Calculated properties

According to GGA-PBEsol, rutile TiO2 with 1 Mg for Ti and 1 O vacancy in 8 formula units (lowest arrangement found, (110) film at -2% biaxial strain, space group Cm, the ideal rutile cell's axes a ≤ b, single domain at 0 K and fixed strain) (remark: the same calculation in r2SCAN+rVV10 missed its lab check; for one orientation of the dopants; the cell is polar, so this may be a frozen ferroelectric's response; undoped rutile TiO2 comes out much too soft) has an orientationally averaged static dielectric constant of 51.0, an out-of-plane static dielectric constant of 74.2, a total (electronic + ionic) dielectric constant along a of 52.9, a static relative permittivity along the b axis of 52.9 and a zero-frequency relative permittivity for E ∥ c of 47.1.

According to B2GP-PLYP-D3(BJ)//ωB97X-D3(BJ), the gas-phase dissociative ionization e⁻ + MoCpCl(CO)3 → MoCpCl(CO)2⁺ + CO + 2 e⁻ (remark: not checked against measurements) has a 0 K thermochemical limit for the reaction of 8.54 eV.

At the RPBE//rev-vdW-DF2 level, Al(CH3CH(CH2)CH3)(CH2CHCH2)* → Al(CH2CHCH2)* + CH3CH(CH2)CH3* over the Al/Co-terminated CoAl (110) surface (remark: this method puts whole depositions too far uphill) shows a reaction energy relative to isolated adsorbed species, without coadsorbate interactions of 0.55 eV.

At the ωB97X-D3(BJ) level, gaseous SnF3Br⁻ (doublet, anion of: bromotrifluorotin) shows a Sn Hirshfeld charge of 0.45 e, a lowest F Hirshfeld atomic charge of -0.37 e, a most positive F net atomic charge by Hirshfeld partitioning of -0.35 e, a Br Hirshfeld charge of -0.37 e, an unpaired spin population on tin from Hirshfeld analysis of 0.49 and a least positive Hirshfeld spin population of any fluorine atom of 0.04.

According to ωB97M-V//r2SCAN+rVV10, a full inhibitor layer of phenol (bound by phenol → C6H5O* + H*, opening a bond of the surface) on methylated amorphous SiO2 (a model of SiOCH), with 2.8 Si-CH3 and 1.4 OH per nm² (1.45 nm² cell, 3.4 molecules per nm²) (remark: r2SCAN+rVV10 missed its lab check on layers' densities and losses; one patch of a glass that a learned potential made; the slab may have a lower form; this layer may not form) has a mean reaction energy, ΔE_rxn, per molecule of -0.84 eV.

According to LDA, a parallel bilayer of ZrSe2 on GaSe midway between AbbA BcA and AbbA CaB stacking (stacking listed bottom to top, anions in uppercase, layers strained to a common in-plane lattice constant) (remark: not checked against measurements) has an E_rel vs. AbbA BcA stacking of 26.12 meV per unit cell, a spacing of the atomic planes bounding the van der Waals gap of 3.098 Å and an electrostatic potential difference (vacuum above minus vacuum below) of -109.9 mV.

According to r2SCAN+rVV10, the reaction benzotriazole → C6H4N3* + H* (by N-H scission) on a-Al2O3 (7.2 OH/nm²) (1.11 nm² periodic slab model) (remark: one patch of a glass that a learned potential made; other bonds change too; the slab has a lower form) has a d_TS(H–O) of the bond formed in the reaction of 1.27 Å, a d_TS(N–Al) of the bond formed in the reaction of 2.64 Å, a d_TS(N–H) of the bond cleaved in the reaction of 1.21 Å and a lower bound on the imaginary frequency along the reaction coordinate at the transition state of 386 cm⁻¹.

According to r2SCAN molecular dynamics, the recoil ejection of TiO from the surface of initially clean TiN(100) surface with O added to a coverage of 1.4 × 10¹⁴ cm⁻² (T = 0 K, supercell area 0.71 nm², one trajectory following a 7.891 eV outward normal recoil of the whole TiO species, with its Ti atom 1.66 Å deeper than the topmost atom and 5 Ti–N bonds to the surface) has an E_k of TiO normal to the surface (t = 167.54 fs) of 0.27 eV.

According to RPBE//rev-vdW-DF2, the reaction cyclo[CH2CH2CH2CH2CH]* → cyclo[CH2CH2CH2CHCH]* + H* on Si-terminated HfSi(210) (axes b < c < a) has an E_a from the adsorbed reactant of 0.44 eV.

According to DD-PBE0 on HSE06 geometries, the (Cl_C + V_Si) complex in 4H-silicon carbide (4H polytype, charge +2, spin 3/2, on the hexagonal site of Si and the quasi-cubic site of C, about Cs symmetry, nucleus: Si with 4 C at 1.85 to 1.89 Å, 1.85 Å from the atom with the most spin, mean of 2 alike) (remark: a state with opposed spins is lower; the ground state is unsure; the isotropic part lacks core polarization) has a ²⁹Si a_iso of 10.1 MHz and a ²⁹Si anisotropic hyperfine parameter b (with A∥ = a + 2b) of 0.10 MHz.

According to ωB97M-V/SMD//B3LYP-D4 with no outer waters, [Al(NO3)(OH)(H2O)4]+ in aqueous media (octahedral, singlet, ligand bound by 1 O; ligand, in any protonation state: nitrate) has a Wiberg bond order of the Al–O bond to the ligand of 0.38, a WBO(Al–OH) of 0.59, an Al–O_w Wiberg bond index (min) of 0.34 and a WBI_max(Al–OH₂) of 0.36.

According to ωB97M-V//PBE0-D3(BJ), gaseous NiCl2(thf) (thf: tetrahydrofuran) has an E_BS − E_T (broken-symmetry singlet vs triplet) of 58.9 kJ mol⁻¹.

According to r2SCAN+rVV10//PBE0-D3(BJ), the gas-phase reaction Co(Me-amd)2 → Co(Me-amd)(CH3) + CH3NCNCH3 (Me-amd: N,N'-dimethylacetamidinate) (remark: not checked against measurements; a ground state's spin is unsure) has a Δ_rH(298 K) of 230.2 kJ mol⁻¹.

At the LAK on r2SCAN geometries level, an O atom (bonded to 2 In, 1 Ga and 1 Zn; 2.79 Å from the defect) at an O vacancy (charge 0; the missing O was bonded to 1 In and 2 Zn; nearest metals Zn at 1.9 Å, In at 1.9 Å, Zn at 2.3 Å, Ga at 2.8 Å and Ga at 3.0 Å) in amorphous InGaZnO4 (a-InGaZnO4) (remark: such values missed their lab check; a learned potential made the glass) shows a C_Q (e²qQ/h) of ¹⁷O of -1.70 MHz.

According to r2SCAN+rVV10, one Cl2 molecule in BPSG with an atomic ratio B:P:Si = 3:2:14 (modeled as Si28B6P4O75) (guest stationary in the most stable position of one cell, its centre 3 Å from the nearest atom of the empty glass, nearest guest–host pair Cl–O at 2.94 Å) (remark: the glass is a bond-switching model) has a highest harmonic eigenfrequency of the guest with the glass immobilised of 540 cm⁻¹, a 2nd highest harmonic eigenfrequency of the guest with the glass immobilised of 120 cm⁻¹, a 3rd highest harmonic frequency from the guest-only partial Hessian of 100 cm⁻¹, a 4th highest harmonic eigenfrequency of the guest with the glass immobilised of 80 cm⁻¹, a 5th highest harmonic eigenfrequency of the guest with the glass immobilised of 60 cm⁻¹ and a 6th highest harmonic eigenfrequency of the guest with the glass immobilised of 40 cm⁻¹.

At the r2SCAN with semicore states level, a Zn atom (bonded to 4 O at 1.90 to 2.12 Å) in a-In–Ga–Zn–O with cation ratio In:Ga:Zn = 2:1:2 (defect-free quenched configuration #4) (remark: such values missed their lab check; a learned potential made the glass) shows a ⁶⁷Zn quadrupole coupling C_Q (eQV_zz/h) of 22.4 MHz.

At the binary-encounter-Bethe (BEB) theory on Hartree-Fock orbitals with an ωB97M-V threshold level, gaseous Mo(C4H6)(CO)3 (name: (butadiene)tricarbonylmolybdenum) (remark: not checked against measurements; Hartree-Fock's electronic state may differ from DFT's) shows a total ionization cross section at an incident electron energy of 8 eV of 0.188 Å², a total ionization cross section at an incident electron energy of 10 eV of 1.27 Å², a total ionization cross section at an incident electron energy of 12 eV of 2.49 Å², a total ionization cross section at an incident electron energy of 15 eV of 4.30 Å², a total ionization cross section at an incident electron energy of 20 eV of 8.14 Å² and a total ionization cross section at an incident electron energy of 30 eV of 14.9 Å².

At the ωB97X-D3(BJ) level, gaseous Co(EtCp) (name: (ethylcyclopentadienyl)cobalt) shows a Co Hirshfeld charge of 0.23 e, a Hirshfeld fragment charge q(EtCp) of -0.23 e, an unpaired spin population on cobalt from Hirshfeld analysis of 1.88 and a Hirshfeld spin population on the ethylcyclopentadienyl ligand of 0.12.

At the r²SCAN level, a Zn atom (bonded to 4 O at 1.90 to 2.07 Å) in a-In–Ga–Zn–O with cation ratio In:Ga:Zn = 1:3:2 (defect-free quenched configuration #4) (remark: such values missed their lab check; a learned potential made the glass) shows a ⁶⁷Zn quadrupole coupling C_Q (eQV_zz/h) of 18.6 MHz and an asymmetry parameter of the nuclear quadrupole interaction of 0.54.

At the transition-state theory on ωB97M-V//r2SCAN+rVV10 level, the reaction O-H* + HfCp(NMe2)3 → O-Hf(C5H5)(NMe2)2* + HNMe2 (HfCp(NMe2)3 = (cyclopentadienyl)tris(dimethylamido)hafnium) on amorphous HfO2 with 6.7 OH per nm² (1.19 nm² cell, gas at 10 Pa) (remark: r2SCAN+rVV10 missed its lab check on sticking probabilities; a lower path may exist; one patch of a glass that a learned potential made) shows a log10 of the backward rate constant (s⁻¹) at 250 °C of 6.6 and a base-10 logarithm of the reactive sticking coefficient, 250 °C of 0.0.

According to LAK on r2SCAN geometries, an In atom (bonded to 6 O; 3.43 Å from the defect) at interstitial H (charge -1; as H on metal; nearest metals In at 2.0 Å, In at 2.0 Å, In at 2.6 Å, In at 2.8 Å and In at 3.4 Å) in amorphous In2O3 (a-In2O3) (remark: such values missed their lab check, which had only other elements; a learned potential made the glass; usually not the lowest form at this charge) has a QCC C_Q for In-115 of -189 MHz.

According to r2SCAN+rVV10 with HSE06 band edges, the point defect Au_Mo in 2H-molybdenum disulphide (remark: a charge may not be stable; a lower state may be missing) has a lowest stable defect charge state of -2 e.

At the scalar-relativistic ωB97M-V level, an isolated pair of neutral P and Te atoms (lowest electronic state found, head-on collision, by centre-of-mass energy) (remark: not checked against measurements) shows a closest-approach distance at 1 eV of 1.795 Å, a closest-approach distance at 3 eV of 1.727 Å, a closest-approach distance at 10 eV of 1.582 Å, a closest-approach distance at 30 eV of 1.372 Å, a closest-approach distance at 100 eV of 1.075 Å and a closest-approach distance at 300 eV of 0.813 Å.

According to r²SCAN, a Ga atom (neighbours O at 1.81, 1.81, 1.85 and 1.91 Å; nearest metal Ga at 2.96 Å; 4.61 Å from the defect) at an O vacancy (charge +1; the missing O was bonded to 1 Ga and 2 Zn; nearest metals Ga at 1.6 Å, Zn at 1.6 Å, Zn at 2.5 Å, Ga at 3.3 Å and Ga at 3.3 Å) in amorphous ternary oxide containing gallium and zinc in a mole ratio of 1 to 1 (remark: not checked against measurements; a learned potential made the glass; this method's Ga and In couplings were 30 to 70% too small in two measured radicals; the isotropic part lacks core polarization; this form is never the stable one in HSE06) has a ⁶⁹Ga isotropic HFC constant of 53.8 MHz, a principal value of A(⁶⁹Ga) with the smallest magnitude of 49.5 MHz, a ⁶⁹Ga hyperfine coupling A_yy (intermediate-magnitude principal value) of 49.9 MHz and a ⁶⁹Ga HFC tensor principal value of greatest magnitude of 62.0 MHz.